1. VAlO$_{4}$ in Cmcm: HSE theoretical minimum direct energy gap 4.75 eV
2. Pb$_{5}$O$_{2}$F$_{6}$ in P1: GGA-PBE theoretical minimum direct energy gap 3.40 eV
3. orthorhombic LuLaO$_{3}$: HSE theoretical minimum direct energy gap 6.36 eV [measured: optical gap 5.6 eV (perovskite)]
4. Rb3OCl in I4/mcm: HSE theoretical minimum direct energy gap 1.86 eV, ρ$_{calc}$ 3.24 g/cm3, energy relative to competing phases 19 meV per atom
5. SrP$_{4}$O$_{11}$ in C2: r²SCAN theoretical minimum direct energy gap 5.96 eV
6. GeF4 in I-43m: HSE theoretical minimum direct energy gap 8.32 eV
7. Zr$_{2}$K$_{2}$S$_{5}$ in C2/m: HSE theoretical minimum direct energy gap 2.00 eV
8. Cu$_{2}$BiNaO$_{4}$ in P4/nmm: r²SCAN theoretical minimum direct energy gap 0.40 eV
9. TlGeI$_{3}$ in Pnma: HSE theoretical minimum direct energy gap 2.56 eV
10. γ-CuI: HSE theoretical minimum direct energy gap 2.67 eV [measured: band gap 3.1 eV (γ, direct)]
11. Al$_{2}$RaSe$_{4}$ in I422: HSEsol theoretical minimum direct energy gap 4.02 eV, ρ$_{calc}$ 4.83 g/cm3, energy relative to competing phases 8 meV per atom
12. K$_{3}$B$_{6}$O$_{10}$Cl in R3m: HSE theoretical minimum direct energy gap 6.93 eV
13. SrCsSb in P4/nmm: GGA-PBE theoretical minimum direct energy gap 1.31 eV
14. CdAg$_{2}$Br$_{4}$ in I$\bar{4}$: r2SCAN+rVV10 theoretical minimum direct energy gap 2.05 eV
15. ZnLi$_{2}$F$_{4}$ in Fd$\bar{3}$m: HSE theoretical minimum direct energy gap 7.57 eV
16. PdSe6I2 in P-1: HSE theoretical minimum direct energy gap 1.22 eV
17. MnCaF$_{4}$ in I4$_{1}$/amd: HSE theoretical minimum direct energy gap 6.48 eV
18. CoMg$_{2}$H$_{7}$ in Fm$\bar{3}$m, no spin: r²SCAN theoretical minimum direct energy gap 1.69 eV
19. LiNa$_{2}$K$_{3}$TeO$_{6}$ in Cc: r2SCANh theoretical minimum direct energy gap 4.06 eV, theoretical E$_{gap}$ with SO coupling 4.03 eV, ρ$_{calc}$ 3.55 g/cm3, energy relative to competing phases -13 meV per atom
20. KBS$_{2}$ in Immm: HSE theoretical minimum direct energy gap 3.69 eV
21. CsSiCl3 in R3m: r²SCAN theoretical minimum direct energy gap 3.02 eV
22. ordered K$_{0.5}$Li$_{0.5}$F in I$\bar{4}$2d: HSE theoretical minimum direct energy gap 8.54 eV, ρ$_{calc}$ 2.43 g/cm3, energy relative to competing phases 44 meV per atom
23. AlNaTe$_{2}$ in I$\bar{4}$2d: HSE theoretical minimum direct energy gap 3.09 eV
24. InSnGeTe in P-3m1: HSE theoretical minimum direct energy gap 0.38 eV
25. P$_{4}$S$_{5}$I$_{2}$ in P1: r2SCAN+rVV10 theoretical minimum direct energy gap 1.74 eV
26. CsCrCl3 in C2/c: HSE theoretical minimum direct energy gap 3.29 eV
27. PbTl$_{2}$Br$_{6}$ in Fm$\bar{3}$m: HSEsol theoretical minimum direct energy gap 0.93 eV, theoretical E$_{gap}$ with SO coupling 0.86 eV, ρ$_{calc}$ 6.30 g/cm3, energy relative to competing phases 122 meV per atom
28. SbBr$_{3}$ in Pnma: HSE theoretical minimum direct energy gap 3.97 eV
29. K2NiF4-type Rb2ZnF4 in I4/mmm: HSEsol theoretical minimum direct energy gap 7.95 eV, ρ$_{calc}$ 4.54 g/cm3, energy relative to competing phases -11 meV per atom
30. KIOF$_{4}$ in P1: HSE theoretical minimum direct energy gap 6.80 eV
31. Bi$_{2}$CdMgLi$_{2}$ in P$\bar{4}$m2: HSE theoretical minimum direct energy gap 0.35 eV
32. BeClF in Pna2$_{1}$: HSE theoretical minimum direct energy gap 8.04 eV